Fr3YLu2S6 (C2/m, No. 12), at a pressure of 2 GPa by HSE06 => calculated band gap 2.9 eV
Mg2Zn6SeSTe6 (Cm), on the lattice of Cd2Zn6SeSTe6 by GW (G0W0 from HSE06) => calculated band gap 2.6 eV
P2S3 (Pnma) by PBE0 => calculated band gap 2.1 eV
YUBi2 (P4/mmm, No. 123) by HSEsol => calculated band gap 0.0 eV
Sc2InS (R-3m, No. 166) by HSE06 => calculated band gap 0.0 eV
Ti2Co2Ag (P4/mbm), on the lattice of Hf2Co2Ag by LDA => calculated band gap 0.0 eV
double perovskite Sr2CoNbO6 (Fm-3m, No. 225) by HSE06 => calculated band gap 3.7 eV
Ga5AlN2As4 (Cm), +3% uniaxial strain along [001], other dimensions held by HSE06 => calculated band gap 0.0 eV
AgGaP2Se6 (P-31c), +0.5% biaxial strain in the (0001) plane by HSE06+D3 => calculated band gap 1.4 eV; vs expt.: unstrained AgGaP2Se6 (α, orthorhombic, Pbca): band gap 2.6 eV
Ti3MoN4 (R-3m, No. 166) by WC => calculated band gap 0.0 eV
Ca4CoSe5 (R-3m, No. 166) by HSE06 => calculated band gap 2.4 eV
C20H16 (P-1) by TPSS => calculated band gap 3.0 eV
Mg4Hg3Se3Te4 (R3m) by HSE06 => calculated band gap 0.9 eV
C8H6F4 (P-1, No. 2) by EV93 => calculated band gap 3.6 eV
Pd2Co3Ni2 (R3m, No. 160), -2% (11-20) biaxial strain by PBEsol+DMFT => calculated band gap 0.0 eV
Al3In3P2N3Sb (Pmm2) by AM05 => calculated band gap 0.0 eV
SnY4S7 (P-3m1), at 1.5 GPa by r2SCAN+rVV10 => calculated band gap 1.7 eV
Sn3Te4 (R-3m, No. 166), +0.75% (0001) biaxial strain by LAK => calculated band gap 0.0 eV
Zn8AlGa (C2/m, No. 12), -1% (001) biaxial strain by HISS => calculated band gap 0.0 eV
TiCuAl (Imma, No. 74) by HSE12s => calculated band gap 0.0 eV
C8H10 (Pbca, No. 61) by HSEsol => calculated band gap 6.9 eV
PtAg3 (Pm-3m, No. 221) by PBEsol => calculated band gap 0.0 eV
Cs2RbTl3I6 (C2/m, No. 12), -3.6% (001) biaxial strain by HSE06 => calculated band gap 3.9 eV
ZnScAlSe2Te2 (C2, No. 5) by GW (G0W0 from HSE06) => calculated band gap 2.2 eV
YRu3AlSn (P-6m2) by HISS => calculated band gap 0.0 eV
Ba3CaHf2Se8 (P-3m1, No. 164) by mTASK => calculated band gap 3.4 eV
Y3ScAl4 (Im-3m, No. 229) by HSE06 => calculated band gap 0.0 eV
Al7P3As3Sb (Imm2, No. 44) by r²SCAN => calculated band gap 1.1 eV
Pd6SbTe2 (I4mm, No. 107) by HSE12 => calculated band gap 0.0 eV
Pt5Pd2Zn (I4/mmm, No. 139), -2.4% (100) biaxial strain by PBEsol+DMFT => calculated band gap 0.0 eV
Ca3Mo2O7 (I4/mmm) by r²SCAN (remark: doubtful) => calculated band gap 0.0 eV
Sn2S3Se (P-1, No. 2), -2.4% (001) biaxial strain by PBEsol0 => calculated band gap 1.9 eV